According to HSE06, ordered Ba2Sb0.5P0.5 in No. 123 has an incompressibility of 28 GPa.

At the HSE06 level, Ga2SbS4 in No. 87 shows an incompressibility of 16 GPa.